{"formula": "RuPt4Pd intermetallic", "sg": "P4/mmm", "case": "(110) face, 5.8 Å slab", "xc": "HSE06", "remark": "doubtful: it includes the strain energy of another functional's geometry", "E_surf [J m⁻²]": 2.18}
{"formula": "CrNiN2", "sg": "I-42d", "case": "(110) surface, 6.1 Å film", "xc": "PBEsol", "E_surf [J m⁻²]": 1.57}
{"formula": "Hf2TiN3 (hafnium titanium nitride)", "sg": "P21/m", "case": "(100) face, 16.2 Å slab", "xc": "HSE06", "remark": "doubtful: it includes the strain energy of another functional's geometry", "E_surf [J m⁻²]": 2.55}
{"formula": "Ta4W5Mo intermetallic", "sg": "P4/mmm", "case": "(110) face, 6.8 Å slab", "xc": "EAM (force field)", "E_surf [J m⁻²]": 2.24}
{"formula": "YNi4Ga2Al intermetallic", "sg": "R-3m", "case": "(11-20) face, 8.0 Å slab", "xc": "HSE06", "remark": "doubtful: it includes the strain energy of another functional's geometry", "E_surf [J m⁻²]": 1.61}
{"formula": "Pb5SSe2Te2(010) slab", "sg": "C2/m", "case": "4.4 Å slab", "xc": "PET-MAD-S 1.6 (machine-learned potential)", "E_surf [J m⁻²]": 0.21}
{"formula": "Mg2Cd3S4Te(11-20) slab", "sg": "R3m", "case": "8.3 Å slab", "xc": "r2SCAN", "E_surf [J m⁻²]": 0.42}
{"formula": "TiW2Mn intermetallic", "sg": "F-43m", "case": "(110) face, 4.3 Å slab", "xc": "HSE06", "remark": "doubtful: it includes the strain energy of another functional's geometry", "E_surf [J m⁻²]": 3.03}
{"formula": "scheelite lutetium vanadate(101) slab", "case": "9.0 Å slab", "xc": "HSE06", "E_surf [J m⁻²]": 0.94}
{"formula": "Ti5Mo intermetallic", "sg": "P-1", "case": "(001) face, 19.8 Å slab", "xc": "HSE06", "remark": "doubtful: it includes the strain energy of another functional's geometry", "E_surf [J m⁻²]": 2.06}
{"formula": "La2Ir intermetallic", "sg": "P-3m1", "case": "(10-10) face, 3.6 Å slab", "xc": "r2SCAN+SOC", "E_surf [J m⁻²]": 0.96}
{"formula": "CuNb2O6", "sg": "P-1", "case": "(100) surface, 14.6 Å film", "xc": "MACE-MPA-0 (machine-learned potential)", "remark": "not the ground state", "E_surf [J m⁻²]": 0.64}
{"formula": "Mg2PtSn intermetallic", "sg": "P63/mmc", "case": "(0001) face, 12.6 Å slab", "xc": "AM05", "E_surf [J m⁻²]": 1.09}
{"formula": "LaTaN2O(110) slab", "sg": "Pmc21", "case": "9.9 Å slab", "xc": "r2SCAN+D3(BJ)", "E_surf [J m⁻²]": 2.10}
{"formula": "ZrTa5Nb4 intermetallic", "sg": "P4/mmm", "case": "(110) face, 9.3 Å slab", "xc": "PBEsol", "E_surf [J m⁻²]": 2.29}
{"formula": "Ti4CuBi2 intermetallic", "sg": "I4/mcm", "case": "(101) face, 6.5 Å slab", "xc": "HSE06", "remark": "doubtful: it includes the strain energy of another functional's geometry", "E_surf [J m⁻²]": 1.42}
{"formula": "CaTi2Ga4 intermetallic", "sg": "I4/mmm", "case": "(100) face, 3.4 Å slab", "xc": "LDA", "remark": "doubtful: it includes the strain energy of another functional's geometry", "E_surf [J m⁻²]": 1.69}
{"formula": "TaPd", "sg": "P4/mmm", "case": "(110) surface, 5.9 Å film", "xc": "r2SCAN+SOC", "E_surf [J m⁻²]": 2.45}
{"formula": "RuRh5Al6 intermetallic", "sg": "Immm", "case": "(001) face, 6.3 Å slab", "xc": "PBEsol", "E_surf [J m⁻²]": 2.30}
{"formula": "Ba2RuO2Se2(010) slab", "sg": "C2/m", "case": "8.0 Å slab", "xc": "HSE06", "remark": "doubtful: it includes the strain energy of another functional's geometry", "E_surf [J m⁻²]": 0.62}
{"formula": "HfCuGe2 (hafnium copper germanide)", "sg": "P4/nmm", "case": "(100) face, 7.5 Å slab", "xc": "r2SCAN+SOC", "remark": "doubtful: it includes the strain energy of another functional's geometry", "E_surf [J m⁻²]": 1.77}
{"formula": "Sc3NiZn2", "sg": "P4/mmm", "case": "(110) surface, 9.1 Å film", "xc": "HISS", "remark": "doubtful: it includes the strain energy of another functional's geometry", "E_surf [J m⁻²]": 1.45}
{"formula": "Rb2RhF6", "sg": "P-3m1", "case": "(11-20) surface, 5.9 Å film", "xc": "SevenNet-l3i5 (machine-learned potential)", "E_surf [J m⁻²]": 0.29}
{"formula": "Ta2RuCoSi2 (tantalum ruthenium cobalt silicide)", "sg": "R-3m", "case": "(11-20) face, 7.8 Å slab", "xc": "r2SCAN+rVV10", "E_surf [J m⁻²]": 2.35}
{"formula": "Fe4CoGa intermetallic", "sg": "P4/mmm", "case": "(101) face, 10.8 Å slab", "xc": "PET-OMat-S (machine-learned potential)", "E_surf [J m⁻²]": 2.09}
{"formula": "Ag7Cu intermetallic", "sg": "Cmmm", "case": "(100) face, 15.5 Å slab", "xc": "LDA", "remark": "doubtful: it includes the strain energy of another functional's geometry", "E_surf [J m⁻²]": 1.34}
{"formula": "ZnBi2F8 (zinc bismuth fluoride)", "sg": "C2/m", "case": "(010) face, 3.7 Å slab", "xc": "PET-MAD-S 1.6 (machine-learned potential)", "E_surf [J m⁻²]": 0.43}
{"formula": "SC16 GaAs", "sg": "Pa-3", "case": "(001) surface, 10.4 Å film", "xc": "WC", "remark": "doubtful: it includes the strain energy of another functional's geometry", "E_surf [J m⁻²]": 0.56, "experimental value": "GaAs (zinc-blende, F-43m): surface energy 0.86 J/m² ((110) face)"}
{"formula": "K2Ag2GeS4", "sg": "Fddd", "case": "(001) surface, 20.7 Å film", "xc": "r2SCAN+D3(BJ)+SOC", "remark": "doubtful: it includes the strain energy of another functional's geometry", "E_surf [J m⁻²]": 0.34}
{"formula": "In2GaAl2As5 (indium gallium aluminum arsenide)", "sg": "C2", "case": "(100) face, 18.5 Å slab", "xc": "r2SCAN", "E_surf [J m⁻²]": 1.02}
{"formula": "rhombohedral BaBiO3", "sg": "R-3", "case": "(10-10) surface, 5.3 Å film", "xc": "r2SCAN+SOC", "remark": "doubtful: it includes the strain energy of another functional's geometry", "E_surf [J m⁻²]": 0.81}
{"formula": "RuCo6 intermetallic", "sg": "R-3", "case": "(10-11) face, 8.3 Å slab", "xc": "r2SCAN+rVV10", "remark": "doubtful: it includes the strain energy of another functional's geometry", "E_surf [J m⁻²]": 3.02}